Calculated properties

We ran GGA-PBEsol on rhombohedral Mg₆As₃Bi [R3̄m] and found that its volume is 25 Å3/atom.
We ran GGA-PBEsol on SrPb3 [Pm-3m] (-3% biaxial strain in the (001) plane) (remark: doubtful) and found that its density of states N(E) averaged over approximately EF ± 0.2 eV is 0.406 states/eV per atom, its mean carrier speed at the Fermi energy is 5.206 10⁵ m/s and its ΔE vs. the undeformed cell is 11.33 meV/atom.
We ran RPBE on SrCuOS [Pm] (-2% uniaxial strain along [100]) and found that its density of states N(E) averaged over approximately EF ± 0.2 eV is 0.370 states/eV per atom.
When monoclinic YGa₂AlN₄ [Pm] ([100] axis strained uniaxially by -0.8%) is calculated with GGA-PBEsol, the ΔE vs. the undeformed cell is 0.466 meV/atom and the uniaxial stress (+ tensile, − compressive) is -1.396 GPa.
When monoclinic ordered PtNiGa₁.₅Al₁.₅ [Pm] (biaxially strained by +3% in the (001) plane) is calculated with r²SCAN, the theoretical energy gap is 0.0 eV.
We ran LDA on orthorhombic MnCoP [Pnma] and found that its density of states N(E) averaged over approximately EF ± 0.4 eV is 0.482 states/eV per atom, its spin polarisation of the electronic states near the Fermi level is -24.14 % and its largest on-site spin moment is 2.970 μB.
When monoclinic ordered Hf₀.₅Zr₀.₅O₂ [Pc] is calculated with GGA-PBE, the theoretical energy gap is 3.9 eV.
We ran GGA-PBE on tetragonal SrRuO₃ [I4/mcm] (biaxially strained by +2% in the (001) plane) and found that its magnetic moment per atom is 0.4 μB/atom. Measurements on unstrained SrRuO3 (orthorhombic) find a saturation moment per atom of 0.28 μB (low temperature).
When α-CsSnI₃ ([001] axis strained uniaxially by -0.8%) is calculated with PET-OMAD-S (machine-learned potential), the ΔE vs. the undeformed cell is 0.373 meV/atom and the uniaxial stress (+ tensile, − compressive) is -0.341 GPa.
When rhombohedral ordered Mg₀.₅Cd₀.₂₅Zn₀.₂₅O [R3m] (pressurized to 4.5 GPa) is calculated with revTPSS, the theoretical lowest direct bandgap is 1.445 eV.
We ran HSE06@PBE on trigonal Sr₃O₂S [P3̄m1] and found that its theoretical energy gap is 3.4 eV.
When trigonal Ga₂AlPAs₂ [P3m1] is calculated with GFN1-xTB (tight binding), the incompressibility is 56 GPa.
When CsCl-type HfOs (biaxially strained by +2% in the (111) plane) is calculated with PW91, the theoretical energy gap is 0.0 eV.
We ran GGA-PBE on cubic KTaO₃ [Pm3̄m] (-4.5% strain along [111], no Poisson relaxation) (remark: doubtful: the result may have an error that comes from the set-up or the analysis) and found that its me* is 0.39 mₑ. Experimentally, unstrained KTaO3 (perovskite, Pm-3m) has an electron mass of 0.8 m_e (density-of-states, Seebeck coefficient).
We ran GGA-PBE on NbRh [Pmma] (+3% shear strain between [010] and [100]) and found that its density of states N(E) averaged over approximately EF ± 0.2 eV is 1.023 states/eV per atom and its mean carrier speed at the Fermi energy is 3.951 10⁵ m/s.
We ran r²SCAN on tetragonal SnZr₂CGe₂ [I4̄m2] (biaxially strained by -1.5% in the (001) plane) (remark: doubtful) and found that its ΔE vs. the undeformed cell is 2.171 meV/atom.